Computed values

trigonal PdSnF6 (P-31c) by r2SCAN+SOC (remark: doubtful: the average over energy may be far from the value at the Fermi level itself, and can even change the other way) -> density of states within about 0.4 eV of the Fermi level 0.628 states/eV per atom
vacancy-ordered double perovskite Cs2TeI6, neutral missing I atom (VI), simulation box of 36 atoms by r2SCAN+D4 -> net spin moment of the cell 1 μB, largest spin moment on one atom 0.384 μB
cubic PbS2 (Pa-3) by MS2 -> theoretical band gap 1.15 eV
tetragonal Cs2IrCl4IBr (I4mm) by LDA -> theoretical band gap 0.00 eV